Formula	Symmetry	Case	experiment	Theory	Remark	γ_surf [J m⁻²]
trigonal Te	P3121	(0001) surface, 13.9 Å film	-	rSCAN	doubtful: it includes the strain energy of another functional's geometry	0.52
orthorhombic TiAl4(001) slab	Immm, orthorhombic	21.1 Å film	-	DFT-PBE	-	1.30
rhombohedral K2HCl(11-20) slab	R-3m, rhombohedral	8.6 Å film	-	vdW-DF2	doubtful: it includes the strain energy of another functional's geometry	0.36
anatase-type zirconium(IV) oxide(001) slab	-	8.1 Å film	ZrO2 (monoclinic, P21/c): mean surface energy 1.9 J/m² (surface enthalpy, derived from calorimetric data)	DFT-PBE	-	1.09
Pt2S2SeTe	Cm	(010) surface, 7.5 Å film	-	PET-OMat-S (machine-learned potential)	-	0.89
orthorhombic TiVO4(100) slab	Cmmm, orthorhombic	9.8 Å film	-	DFT-PBE	-	0.57
tetragonal ordered Hf0.5Zr0.5O2(100) slab	I-4m2, tetragonal	4.0 Å film	-	DFT-PBEsol	-	0.89
rhombohedral MnCu(10-10) slab	R-3m, rhombohedral	4.9 Å film	-	PET-MAD-S 1.6 (machine-learned potential)	-	2.40
orthorhombic ordered HgS0.2Te0.8(100) slab	Imm2, orthorhombic	9.1 Å film	-	DFT-PBEsol	-	0.16
rhombohedral ordered Hf0.5Zr0.5Se2(11-20) slab	R-3m, rhombohedral	9.9 Å film	-	DFT-PBE	doubtful: it includes the strain energy of another functional's geometry	-0.34
bronze-phase titanium(IV) oxide(100) slab	-	17.6 Å film	TiO2 (rutile, P42/mnm): mean surface energy 2.2 J/m² (calorimetry)	Buckingham (force field)	-	1.21
tetragonal LaSi2TaO8(100) slab	I-4m2, tetragonal	6.9 Å film	-	DFT-PBEsol	-	0.54
orthorhombic PdNiB(100) slab	Pmn21, orthorhombic	7.7 Å film	-	SevenNet-0 (machine-learned potential)	-	1.83
orthorhombic ordered MoAs0.5P0.5(010) slab	Pmc21, orthorhombic	12.8 Å film	-	PET-OMat-S (machine-learned potential)	-	2.06
hexagonal NbC (columbium carbide)	P63/mmc, hexagonal	(11-20) face, 4.7 Å film	NbC (Fm-3m): mean surface energy 2.35 J/m²	PET-OMAD-S (machine-learned potential)	-	3.19
orthorhombic TaTiO4(010) slab	Cmmm, orthorhombic	10.2 Å film	-	SevenNet-0 (machine-learned potential)	-	0.61